First-principles data

Crystal	Space group	Functional	Largest linear electro-optic coefficient [pm/V]	max. electro-optic FOM (n³r) [pm/V]	Largest n³r divided by the dielectric constant along the field [pm/V]
CuGaTeS	Cc	r2SCAN	6.57	195	16.0